Task: estimate the PBE result for the tungsten hafnium silicide W2HfSi6 in C2/m, No. 12.
Answer: density of states within about 0.2 eV of the Fermi energy 0.219 states/eV per atom